Computed values

[PBEsol+SOC] Y2RuCo3 (R-3m): DOS near EF (about ±0.2 eV) = 1.272 states/eV per atom, largest on-site spin moment = 0.968 μ_B, largest absolute orbital contribution to an atom's magnetic moment = 0.080 μ_B
[HSE03] rock-salt TiC (Fm-3m), -0.75% uniaxial strain along [001]: DOS near EF (about ±0.2 eV) = 0.104 states/eV per atom, E_strained − E_unstrained = 0.853 meV/atom, axial stress under uniaxial loading (tensile positive) = -3.806 GPa